At the BLYP level, infinite-layer SrCoO₂ shows a cell volume per atom of 13.9 Å^3/atom. According to GGA-PBE, monoclinic NbW₂CrAsP [Pm] (2 + 2 superlattice) has a cell volume per atom of 15.3 Å^3/atom.